Calculated properties

With DFT-PBEsol, we obtain for KLi2F3 (Immm) (+1.6% biaxial strain in the (010) plane) a mean atomic volume of 11.7 Å3/atom.
Calculations on Rh$_2$CuAl (Fm$\bar{3}$m) with LAK yield an average DOS within approximately ±0.2 eV of the Fermi level of 0.823 states/eV per atom and a mean carrier speed at the Fermi energy of 4.194 10⁵ m/s.
With DFT-r2SCAN, we obtain for SrRhO$_3$ (Imma) a mean atomic volume of 12.1 Å3/atom.
Calculations on Cs$_2$AuAs (Cmcm) with WC yield a hole effective mass (harmonic mean over directions) of 0.852 m_0.
Calculations on VGeO$_4$ (I$\bar{4}$) with DFT-PBEsol (remark: without LO-TO splitting) yield a top zone-centre optical mode of 832 1/cm.
With MS0, we obtain for Na$_2$TlInF$_6$ (R3) (+1.5% shear deformation between [0001] and [11$\bar{2}$0]) a theoretical smallest valence-to-conduction band gap at the same k-point of 4.585 eV.
Calculations on YCuS2 (P-421m) with DFT-HSE06 yield an E$_{form}$ of -1.59 eV per atom.
Calculations on NbCo$_2$Cu (Fm$\bar{3}$m) (biaxially strained by +0.75% in the (001) plane) with mBEEF yield an average DOS within approximately ±0.2 eV of the Fermi level of 0.330 states/eV per atom, a mean carrier speed at the Fermi energy of 3.204 10⁵ m/s, a total energy per atom referenced to zero strain of 0.548 meV atom⁻¹ and a mean in-plane stress (negative in compression) of 1.149 GPa.
Calculations on ordered LiHgP$_{0.5}$Sb$_{0.5}$ (R3m) with DFT (LDA) yield an average DOS within approximately ±0.2 eV of the Fermi level of 0.107 states/eV per atom.
Calculations on PdAuPtSn$_2$ (P3m1) (constrained to the PdAuNiSn$_2$ lattice) with DFT-PBEsol yield a lowest zone-center optical phonon frequency (negative if imaginary) of 60.96 1/cm.
Calculations on FeS (P4/nmm) (+2% uniaxial strain along [100], other dimensions held) with HSE06+D3(BJ) yield a lowest zone-center optical phonon frequency (negative if imaginary) of 272.0 1/cm.
Calculations on V$_2$MoRu (P4/mmm) with DFT-PBEsol yield an E$_{form}$ of -0.26 eV per atom.
With rVV10, we obtain for RuNiZnGa (F-43m) an E$_{form}$ of -0.22 eV per atom.
Calculations on KAgC$_2$ (P4$_2$/mmc) with PET-OMat-S (machine-learned potential) yield a lowest zone-center optical phonon frequency (negative if imaginary) of 19.03 1/cm.
With DFT-PBEsol, we obtain for LiIrS$_2$ (P$\bar{3}$m1) a hole effective mass (harmonic mean over directions) of 0.723 m_0, a G$_H$ of 45.59 GPa, an E$_{Hill}$ of 115.0 GPa, an elastic modulus C$_{11}$ of 206.7 GPa and an elastic modulus C$_{12}$ of 68.82 GPa.
With DFT-r2SCAN, we obtain for Pd$_2$AuSn$_2$ (P3m1) a mean atomic volume of 19.5 Å3/atom.